First-principles data

When the Mo_3 cluster on OH/H-terminated Si(100)-(2×1) (one OH and one H per dimer, all OH on the same side of the dimer row) (putative ground state, reactive adsorption included) is calculated with GGA-PBEsol (remark: the same calculation in r2SCAN+rVV10 missed its lab check; an atom lies within the surface; includes the cost of raising sunken adatoms to the surface; it reacts with the surface, and a lower structure may well be missing), the per-atom dissociation energy of the supported cluster into isolated adatoms is 1.00 eV.
When In_3 cluster on the clean TiN(100) surface (most stable cluster geometry obtained, surface reaction not included) is calculated with RPBE (remark: the same calculation in r2SCAN+rVV10 missed its lab check), the per-atom dissociation energy of the supported cluster into isolated adatoms is 0.43 eV, the detachment energy of one atom to an isolated adatom is 0.59 eV and the E_b/n relative to isolated gas-phase atoms (positive = bound) is 1.56 eV.